Simulation summary

Calculations on Ba2CrO3I (P4/nmm) with r²SCAN+rVV10 yield a calculated Eg (direct) of 1.75 eV.

Calculations on KGdCu2F8 (I422) with DFT-r2SCAN yield a calculated Eg (direct) of 2.50 eV.

With DFT-HSE06, we obtain for HfGe2O6 (P-31m) a calculated Eg (direct) of 6.02 eV.

With DFT-HSE06, we obtain for NaMn2AlO6 (R3) a calculated Eg (direct) of 2.85 eV.